formula & symmetry & case & functional & remark & substitution energy [eV] \\
\hline
Zr2NiGe2 & C2/m & Co substituting for Ni, 1 in 6 & HSE06 & - & 0.80 \\
Ti$_{5}$Sn$_{2}$ & C2/m, #12 & Nb$_{Ti}$ (site 1 of 3), site fraction 1/20 & r2SCAN & - & 0.34 \\
Cd$_{3}$PCl$_{3}$ & Pm, #6 & N$_{P}$, site fraction 1/4 & HSE06 & doubtful: it includes the strain energy of another functional's geometry & 1.69 \\
LaTa$_{2}$N$_{4}$ & Cmcm, #63 & Hf$_{La}$, site fraction 1/6 & r2SCAN+SOC & doubtful: it includes the strain energy of another functional's geometry & 0.80 \\
Pb7S5Se2 & C2/m & Sn substituting for Pb (site 4 of 4), 1 in 21 & r2SCAN+SOC & doubtful: it includes the strain energy of another functional's geometry & 0.32 \\
Nb$_{3}$Si$_{2}$ & P4/mbm, #127 & Au$_{Si}$, site fraction 1/12 & r2SCAN+rVV10 & - & 1.28 \\
BiGaTeO$_{6}$ & P312, #149 & Ge$_{Ga}$, site fraction 1/6 & PET-MAD-S 1.6 (machine-learned potential) & - & 0.62 \\
B2 RuSi & - & Pb$_{Si}$, site fraction 1/16 & r2SCAN+SOC & - & 4.07 \\
Si3Ge2Sn & Cm & Mg substituting for Sn (next to 4 Ge), 1 in 6 & PBEsol & doubtful & 0.71 \\
Nb$_{6}$RuIn & Pm-3, #200 & Au$_{Ru}$, site fraction 1/4 & LDA & doubtful: it includes the strain energy of another functional's geometry & 0.28 \\
Sr$_{3}$Ga$_{2}$As$_{4}$ & C2/c, #15 & Na$_{Sr}$ (6-fold site), site fraction 1/12 & HSE06 & doubtful: it includes the strain energy of another functional's geometry & 2.23 \\
CoPt3 & Pm-3m & Cu substituting for Co, 1 in 8 & rev-vdW-DF2 & doubtful: it includes the strain energy of another functional's geometry & -0.35 \\
Ti$_{3}$GeN$_{2}$ & P6$_{3}$/mmc, #194 & C$_{N}$, site fraction 1/16 & r2SCAN & - & 1.51 \\
Ag$_{3}$PSe$_{4}$ & Pmn2$_{1}$, #31 & Ni$_{Ag}$ (site 2 of 2), site fraction 1/12 & PBEsol & - & 0.30 \\
Rh$_{7}$Pd & Fm-3m, #225 & Zn$_{Pd}$, site fraction 1/4 & PET-MAD-S 1.6 (machine-learned potential) & - & -1.03 \\
Lu2SiO5 & P21/c & Se substituting for O (site 2 of 5), 1 in 20 & optB86b-vdW & doubtful: it includes the strain energy of another functional's geometry & 4.88 \\
Pb$_{2}$GeBr$_{6}$ & P-31m, #162 & Sb$_{Pb}$, site fraction 1/6 & r2SCAN & doubtful: it includes the strain energy of another functional's geometry & 2.76 \\
In$_{5}$Ga$_{2}$As$_{7}$ & Cm, #8 & Zn$_{In}$ (site 4 of 5), site fraction 1/15 & HSE06 & doubtful: it includes the strain energy of another functional's geometry & 0.79 \\
Ti$_{5}$Se$_{4}$ & I4/m, #87 & Sr$_{Ti}$ (12-fold site), site fraction 1/15 & HSE06 & - & 4.16 \\
Pt$_{9}$AgCu$_{2}$ & P4/mmm, #123 & In$_{Ag}$, site fraction 1/4 & r2SCAN & - & -1.59 \\
TaW$_{3}$S$_{2}$Se$_{6}$ & Pm, #6 & Sb$_{Se}$ (site 5 of 6), site fraction 1/12 & HSE06+D3(BJ) & - & 2.29 \\
Ag$_{3}$VSSe$_{3}$ & R3m, #160 & P$_{S}$, site fraction 1/4 & WC & doubtful & 1.47 \\
wolframite-type MgWO$_{4}$ & P2/c, #13 & Cd$_{W}$, site fraction 1/4 & r2SCAN & - & 12.34 \\
Y3NiIn2Ga3 & P31m & Zn substituting for Ga, 1 in 9 & HSE06 & - & 0.28 \\